Computed values

Compound	Symmetry	System	Method	Remark	Result
InS	P6_3/mmc	keeping the InSe lattice	PBE+D3(BJ)	-	m_h* (harmonic average over directions) 0.265 m_0; Hill shear modulus 10.47 GPa; Young's modulus E in the Hill approximation 24.15 GPa; single-crystal elastic constant C11 56.29 GPa; single-crystal elastic constant C12 12.16 GPa
Hf2ZrTiO8	C222	-	GGA-PBEsol	doubtful	m_h* (harmonic average over directions) 2.071 m_0
BaSrHfTiO6	P4/nmm	-2.25% biaxial strain in the (001) plane	DFT-LDA	doubtful	m_h* (harmonic average over directions) 1.318 m_0
MgSbF5	P2_1/c	biaxial ε_∥ = +1.6%, (010) plane	r2SCAN meta-GGA	doubtful	m_h* (harmonic average over directions) 3.229 m_0
Sn3SiO8	Cmmm	under biaxial strain of +3% in the (100) plane, other dimensions fixed	GGA-PBE	-	m_h* (harmonic average over directions) 1.694 m_0; ⟨σ_∥⟩ (tension positive) 13.33 GPa
GeSiO4	P2_1	-	GLLB-SC	doubtful	m_h* (harmonic average over directions) 3.419 m_0
Pb2HfSnO6	Pmm2	-	mBJ	-	m_h* (harmonic average over directions) 0.764 m_0
CsScCl4	P42/nmc	+2% biaxial strain in the (001) plane	GGA-PBEsol	-	m_h* (harmonic average over directions) 2.132 m_0
GaAlB2N4	Cm	biaxial ε_∥ = -3%, (100) plane	DFT-LDA	-	m_h* (harmonic average over directions) 0.757 m_0
CdZnTe2	R3m	biaxial ε_∥ = -1%, (0001) plane	GLLB-SC	-	m_h* (harmonic average over directions) 0.197 m_0
Mg2HfZrO6	P4/mmm	-	GGA-PBEsol	doubtful	m_h* (harmonic average over directions) 1.741 m_0
Li2NbBiO6	R-3	-1.5% uniaxial strain along [0001]	GGA-PBEsol	-	m_h* (harmonic average over directions) 2.014 m_0; total energy per atom referenced to zero strain 1.212 meV per atom; uniaxial stress σ (positive in tension) -2.117 GPa
Cd6SeSTe4	P3	under uniaxial strain of +1.2% in the [1-100] direction	r2SCAN meta-GGA	-	m_h* (harmonic average over directions) 0.257 m_0; total energy per atom referenced to zero strain 0.521 meV per atom; uniaxial stress σ (positive in tension) 0.471 GPa
YScAlN3	Imm2	at 12 GPa	GGA-PBE	-	m_h* (harmonic average over directions) 0.389 m_0
Pb2HfTiO6	Pmm2	-	TPSS	doubtful	m_h* (harmonic average over directions) 0.539 m_0
gahnite (ZnAl2O4)	-	-	GGA-PBE	doubtful: the differences between the cells may be largely numerical noise or rounding	m_h* (harmonic average over directions) 0.883 m_0